DFT results

rhombohedral CrSiTe3 (R-3), +1.6% uniaxial strain along [1-100] | r²SCAN+D3(BJ) | lowest optical phonon at the zone centre (negative if imaginary) 79.74 cm⁻¹
tetragonal AuPd3 (I4/mmm), -1.5% biaxial strain in the (100) plane | DFT (PBEsol) | lowest optical phonon at the zone centre (negative if imaginary) 133.5 cm⁻¹
orthorhombic H3Na2Rb (Immm), +1.5% uniaxial strain along [001], other dimensions held | HSE06 hybrid DFT | lowest optical phonon at the zone centre (negative if imaginary) 71.62 cm⁻¹
Ta2Nb2CN (P3m1) | PET-OMat-S (machine-learned potential) | lowest optical phonon at the zone centre (negative if imaginary) 53.39 cm⁻¹